First-principles data

* ordered Hf0.5Zr0.5O2 in Pc, strontium–yttrium defect pair (Sr_Hf–Y_Zr), polar orthorhombic phase, Hf and Zr in alternate (001) planes, charge -1: r²SCAN (remark: such values missed their lab check) initial-state O 1s binding-energy shift from the perfect crystal (one atom 4.0 Å from the defect's centre) -0.54 eV, initial-state O 1s binding-energy shift from the perfect crystal (one atom 4.2 Å from the defect's centre) -0.49 eV
* monoclinic ZrO2 in P21/c, Y on Zr's site next to a vacancy of O, charge +1, on the O site with 3 Zr at 2.05 to 2.16 Å: r²SCAN (remark: such values missed their lab check) initial-state O 1s binding-energy shift from the perfect crystal (one atom 3.1 Å from the defect's centre, the higher in value of 2 sorts there) 0.21 eV, initial-state O 1s binding-energy shift from the perfect crystal (one atom 3.2 Å from the defect's centre, the 3rd highest in value of 3 sorts there) -0.01 eV, initial-state O 1s binding-energy shift from the perfect crystal (one atom 3.2 Å from the defect's centre, the 2nd highest in value of 3 sorts there) 0.37 eV, initial-state O 1s binding-energy shift from the perfect crystal (one atom 3.2 Å from the defect's centre, the highest in value of 3 sorts there) 0.68 eV, initial-state O 1s binding-energy shift from the perfect crystal (one atom 3.3 Å from the defect's centre) 0.18 eV, initial-state O 1s binding-energy shift from the perfect crystal (one atom 4.1 Å from the defect's centre) 0.18 eV
* monoclinic hafnium dioxide in P2_1/c, tungsten–zirconium defect pair (W_Hf–Zr_Hf), charge +2: r²SCAN (remark: such values missed their lab check) initial-state O 1s binding-energy shift from the perfect crystal (one atom 1.2 Å from the defect's centre) 1.77 eV, initial-state O 1s binding-energy shift from the perfect crystal (one atom 1.3 Å from the defect's centre) 0.89 eV, initial-state O 1s binding-energy shift from the perfect crystal (one atom 2.5 Å from the defect's centre) 0.39 eV, initial-state O 1s binding-energy shift from the perfect crystal (one atom 2.6 Å from the defect's centre) 1.19 eV, initial-state O 1s binding-energy shift from the perfect crystal (one atom 2.7 Å from the defect's centre) 0.38 eV, initial-state O 1s binding-energy shift from the perfect crystal (one atom 2.8 Å from the defect's centre) 1.13 eV